First-principles data

crystal  system  method  remark  E_seg relative to a substitutional site in bulk Mo (negative if bound) [eV]
Ta solute atom at the Σ9 (221) symmetric tilt grain boundary about the [1-10] axis in body-centred cubic Mo  substituting for Mo 3.2 Å from the boundary plane, one solute atom per 0.89 nm²  r²SCAN  this method missed its lab check  0.04